First-principles data

r²SCAN gives a neutral N vacancy (next to 1 Mo and 3 W) in WMo2AlN4 [P3m1] (32-atom cell, from the pure elements) an E_f of 1.13 eV.
r²SCAN predicts that a neutral Mg vacancy (next to 3 S and 1 Se) in Mg2Zn3S4Se [Cm] (30-atom cell, from the pure elements) has an E_f of 5.98 eV.
rev-vdW-DF2 predicts that a neutral vacant tantalum site (Va_Ta) (site 3 of 3) in monoclinic Ta3NbV2C3 [Cm] (relative to the pure elements, supercell of 27 atoms) (remark: doubtful: it includes the strain energy of another functional's geometry) has an E_f of 5.08 eV.
r²SCAN+D3(BJ) predicts that a neutral titanium-on-tungsten antisite defect (TiW) (next to 12 Ti and 2 W) in orthorhombic TiW [Pmmn] (supercell size: 32 atoms, chemical potential limit: Ti-rich) (remark: doubtful: it includes the strain energy of another functional's geometry) has an E_f of 0.34 eV.
GGA-PBEsol gives a neutral Te vacancy (site 1 of 2) in Ge6SSe3Te2 [P1] (36-atom cell, from the pure elements) an E_f of 2.05 eV.
AM05 predicts that a neutral aluminum-on-phosphorus antisite defect (AlP) (site 2 of 2) in hexagonal Al3NP2 [P63mc] (relative to the pure elements, supercell of 48 atoms) (remark: doubtful: it includes the strain energy of another functional's geometry) has an E_f of 3.55 eV.
r²SCAN gives a neutral vacant zirconium site (VZr) (site 4 of 4) in rhombohedral ScZr4Ni5Sn5 [R3m] (relative to the pure elements, supercell of 45 atoms) an E_f of 4.98 eV.
HSE gives a neutral vacant aluminum site (VAl) in orthorhombic LuAlSi [Cmcm] (relative to the pure elements, supercell of 36 atoms) (remark: doubtful: it includes the strain energy of another functional's geometry) an E_f of 1.72 eV.
r²SCAN predicts that the neutral xenon interstitial (Xe_i) in tetragonal Sr2IrCu3Ga4 [P-4m2] (relative to the pure elements, supercell of 30 atoms) has an E_f of 5.68 eV.
MACE-MPA-0 (machine-learned potential) gives a neutral gallium-on-phosphorus antisite defect (GaP) (next to 4 In) in orthorhombic In2GaP3 [Pmn21] (relative to the pure elements, supercell of 24 atoms) an E_f of 1.30 eV.
SevenNet-0 (machine-learned potential) gives a neutral vacant titanium site (VTi) (site 1 of 2) in hexagonal Ti4GaAlN2 [P-6m2] (relative to the pure elements, supercell of 32 atoms) an E_f of 3.37 eV.
HSE predicts that a neutral vacant niobium site (VNb) (site 6 of 8) in monoclinic Nb4AsP3 [Pm] (relative to the pure elements, supercell of 32 atoms) (remark: doubtful: it includes the strain energy of another functional's geometry) has an E_f of 4.87 eV.
HSE predicts that a neutral indium-on-yttrium antisite defect (InY) in tetragonal YCuIn5 [P4/mmm] (relative to the pure elements, supercell of 28 atoms) (remark: doubtful: it includes the strain energy of another functional's geometry) has an E_f of 2.60 eV.
BEEF-vdW gives a neutral vacant scandium site (VSc) (next to 1 B and 5 Cl) in monoclinic Sc4BBrCl4 [C2/m] (relative to the pure elements, supercell of 30 atoms) (remark: doubtful: it includes the strain energy of another functional's geometry) an E_f of 1.50 eV.
LDA predicts that a neutral vacant potassium site (VK) in tetragonal KBC4N4 [I41/a] (relative to the pure elements, supercell of 40 atoms) (remark: doubtful: it includes the strain energy of another functional's geometry) has an E_f of 7.24 eV.
AM05 predicts that a neutral vacant zirconium site (VZr) in cubic LiZrNiIn [F-43m] (relative to the pure elements, supercell of 32 atoms) (remark: doubtful: it includes the strain energy of another functional's geometry) has an E_f of 2.01 eV.
r²SCAN gives a neutral vacant indium site (VIn) in antiperovskite La3InN (relative to the pure elements, supercell of 40 atoms) (remark: doubtful) an E_f of 3.83 eV.
r²SCAN-L gives a neutral vacant copper site (VCu) (site 2 of 2) in tetragonal NiCu2Si [I-4m2] (relative to the pure elements, supercell of 32 atoms) (remark: doubtful: it includes the strain energy of another functional's geometry) an E_f of 0.32 eV.
PBEsol+SOC predicts that a neutral Ba vacancy (site 1 of 2) in NaBa3Ta2O9 [P-3m1] (30-atom cell, from the pure elements) (remark: doubtful: a reported test of magnetic order or of stability may not show what is said of it) has an E_f of 8.27 eV.
MACE-MPA-0 (machine-learned potential) gives a neutral iron-on-cobalt antisite defect (FeCo) in tetragonal Ti2FeCoSb2 [I-42d] (relative to the pure elements, supercell of 24 atoms) an E_f of 0.80 eV.
PET-MAD-S 1.6 (machine-learned potential) gives the neutral carbon self-interstitial (C_i) in hexagonal HfZrCSb [P63mc] (relative to the pure elements, supercell of 32 atoms) an E_f of 1.94 eV.
PET-OMat-S (machine-learned potential) gives the neutral hydrogen interstitial (H_i) in hexagonal Ba3As2P [P-62m] (relative to the pure elements, supercell of 36 atoms) an E_f of 0.23 eV.
r²SCAN+D3(BJ)-ATM+SOC predicts that a neutral sulfur-on-selenium antisite defect (SSe) (site 3 of 3) in triclinic Pt5S4Se3Te3 [P1] (relative to the pure elements, supercell of 30 atoms) (remark: doubtful: it includes the strain energy of another functional's geometry) has an E_f of -0.10 eV.
r²SCAN+SOC predicts that a neutral tantalum-on-tungsten antisite defect (TaW) (site 1 of 2) in orthorhombic Ta3W2N5 [Amm2] (relative to the pure elements, supercell of 50 atoms) (remark: doubtful: it includes the strain energy of another functional's geometry) has an E_f of -2.43 eV.
PET-MAD-S 1.6 (machine-learned potential) gives a neutral Ne interstitial in K2HSBr [P21/m] (40-atom cell, from the pure elements) an E_f of 0.58 eV.
optB88-vdW gives a neutral vacant indium site (VIn) (site 1 of 2) in orthorhombic In4Al3Sb7 [Imm2] (relative to the pure elements, supercell of 28 atoms) (remark: doubtful: it includes the strain energy of another functional's geometry) an E_f of 2.01 eV.
GGA-PBEsol predicts that a neutral vacant silver site (VAg) (next to 4 Ag, 4 Au and 4 Mg) in monoclinic Mg2Au3Ag4 [C2/m] (relative to the pure elements, supercell of 36 atoms) has an E_f of 0.95 eV.
GGA-PBEsol predicts that a neutral vacant copper site (VCu) (site 1 of 2) in rhombohedral Ag3Cu4 [R3] (supercell size: 28 atoms, chemical potential limit: Ag-rich) has an E_f of 1.12 eV.
SCAN+rVV10 predicts that a neutral vacant molybdenum site (VMo) (next to 8 Mo) in tetragonal NbW2Mo5 [I4/mmm] (relative to the pure elements, supercell of 32 atoms) (remark: doubtful: it includes the strain energy of another functional's geometry) has an E_f of 4.10 eV.
r²SCAN+rVV10 gives a neutral Cu vacancy (6-fold site) in Cu2ZnO4 [R3m] (28-atom cell, from the pure elements) an E_f of 4.51 eV.
r²SCAN predicts that a neutral vacant hafnium site (VHf) in rhombohedral Hf2Zr5C7 [R-3m] (relative to the pure elements, supercell of 42 atoms) has an E_f of 9.87 eV.
SCAN+rVV10 gives a neutral O vacancy (5-fold site) in Sr2ScSbO6 [C2/m] (30-atom cell, from the pure elements) (remark: doubtful: it includes the strain energy of another functional's geometry) an E_f of 4.81 eV.